crystal	space group	system	method	remark	result
4H-carborundum	-	B at the C position, most stable geometry for each charge state	DFT-HSE06	not checked against measurements	V_rel (q = -1, E_F = VBM) 5.2 Å³; defect relaxation volume in charge state -1 at E_F = E_CBM 4.9 Å³; change in formation energy per unit tensile biaxial strain in the (001) plane for charge state -1 with the Fermi level at the valence band maximum -105 meV/%; dE_f/dε (uniaxial stress ∥ [100], tensile ε > 0, q = -1, E_F = E_VBM) -41 meV/%
diamond cubic elemental silicon	-	Pd interstitial defect, minimum-energy geometry along the jump path	DFT-PBEsol	the same calculation in r2SCAN missed its lab check	defect relaxation volume for q = 0 7.2 Å³
CsCl-type ruthenium monoaluminide	-	Au at the Al position	RPBE	not checked against measurements	trace of the relaxation volume tensor 5.3 Å³; strain derivative of the formation energy under tensile biaxial strain in the (001) plane -68 meV/%; formation energy change per unit tensile strain under [100] uniaxial stress -23 meV/%
cubic indium sesquioxide	-	F interstitial defect complexed with F at the O position, most stable geometry for each charge state	DFT-HSE06	not checked against measurements	V_rel (q = +1, E_F = VBM) 9.3 Å³; defect relaxation volume in charge state +1 at E_F = E_CBM 15.2 Å³
wurtzite gallium(III) nitride	P63mc	Si at the Ga position, most stable geometry for each charge state	DD-r²SCAN	not checked against measurements	V_rel (q = +1, E_F = VBM) -5.0 Å³; defect relaxation volume in charge state +1 at E_F = E_CBM 1.1 Å³; change in formation energy per unit tensile biaxial strain in the (001) plane for charge state +1 with the Fermi level at the valence band maximum 70 meV/%; dE_f/dε (uniaxial stress ∥ [100], tensile ε > 0, q = +1, E_F = E_VBM) 23 meV/%
rutile stannic oxide	P42/mnm	vacant Sn site complexed with Ti at the Sn position, minimum-energy geometry along the jump path	DFT-r2SCAN	an unsure charge correction; not checked against measurements	V_rel (q = -4, E_F = VBM) 7.1 Å³; defect relaxation volume in charge state -4 at E_F = E_CBM -27.2 Å³
beta-trisilicon tetranitride	-	Rh interstitial defect, most stable geometry for each charge state	DFT-r2SCAN	not checked against measurements	defect relaxation volume for q = 0 3.3 Å³
baddeleyite-type hafnium dioxide	-	Os at the Hf position, most stable geometry for each charge state	DD-r²SCAN	not checked against measurements	V_rel (q = -1, E_F = VBM) 2.1 Å³; defect relaxation volume in charge state -1 at E_F = E_CBM 0.9 Å³
sapphire (aluminium oxide)	-	H interstitial defect complexed with a vacant O site, most stable geometry for each charge state	DFT-HSE06	not checked against measurements	V_rel (q = -3, E_F = VBM) 16.1 Å³; defect relaxation volume in charge state -3 at E_F = E_CBM -8.6 Å³; change in formation energy per unit tensile biaxial strain in the (001) plane for charge state -3 with the Fermi level at the valence band maximum -694 meV/%; dE_f/dε for uniaxial stress ∥ [100] (ε > 0 in tension, q = -3, E_F = E_VBM, min. over orientations) -387 meV/%; maximum strain derivative of the defect formation energy over orientations, uniaxial tension along [100], charge state -3, Fermi level at the VBM -72 meV/%
monoclinic zirconium oxide	-	O self-interstitial complexed with a H interstitial defect, most stable geometry for each charge state	DFT-r2SCAN	the pair may not be bound; not checked against measurements	V_rel (q = -3, E_F = VBM) 11.9 Å³; defect relaxation volume in charge state -3 at E_F = E_CBM 11.5 Å³; change in formation energy per unit tensile biaxial strain in the (001) plane for charge state -3 with the Fermi level at the valence band maximum -87 meV/%; dE_f/dε (uniaxial stress ∥ [100], tensile ε > 0, q = -3, E_F = E_VBM) -135 meV/%
fcc copper	-	In at a substitutional site	RPBE	the same calculation in PBEsol missed its lab check	trace of the relaxation volume tensor 10.6 Å³; strain derivative of the formation energy under tensile biaxial strain in the (111) plane -108 meV/%; formation energy change per unit tensile strain under [100] uniaxial stress -15 meV/%
fcc iridium	-	Rh at a substitutional site	DFT-r2SCAN	the same calculation in PBEsol missed its lab check	trace of the relaxation volume tensor -0.5 Å³; strain derivative of the formation energy under tensile biaxial strain in the (111) plane 18 meV/%; formation energy change per unit tensile strain under [100] uniaxial stress 5 meV/%
wurtzite AlN	P63mc	Y on Al's site next to interstitial H, in its lowest form at each charge	DFT-r2SCAN	not checked against measurements	V_rel (q = -1, E_F = VBM) 16.3 Å³; defect relaxation volume in charge state -1 at E_F = E_CBM 9.6 Å³; change in formation energy per unit tensile biaxial strain in the (001) plane for charge state -1 with the Fermi level at the valence band maximum -434 meV/%; dE_f/dε for uniaxial stress ∥ [100] (ε > 0 in tension, q = -1, E_F = E_VBM, min. over orientations) -176 meV/%; maximum strain derivative of the defect formation energy over orientations, uniaxial tension along [100], charge state -1, Fermi level at the VBM -114 meV/%
Ge	Fd-3m	Se on Ge's site at the coherent twin boundary on (111), charge 0	r²SCAN (VASP)	-	relaxation volume far from the fault 11.6 Å³
β-gallia	-	N at the O position complexed with Cl at the O position, most stable geometry for each charge state	DD-r²SCAN	not checked against measurements	defect relaxation volume for q = 0 12.4 Å³; strain derivative of the formation energy in charge state 0 under tensile biaxial strain in the (001) plane -172 meV/%; strain derivative of the defect formation energy under uniaxial tension along [100], charge state 0 -44 meV/%
rock-salt titanium mononitride	-	Pt at the Ti position	RPBE	not checked against measurements	trace of the relaxation volume tensor 7.2 Å³; min. slope of formation energy vs. (001) in-plane biaxial tensile strain across orientational variants of the defect -204 meV/%; largest (most positive or least negative) strain derivative of the formation energy among defect orientations, (001) biaxial tension -138 meV/%; strain derivative of the defect formation energy for uniaxial stress along [100] (tensile strain positive), minimum over defect orientations -109 meV/%; maximum ∂E_form/∂ε over orientations, uniaxial tension along [100] with lateral relaxation -56 meV/%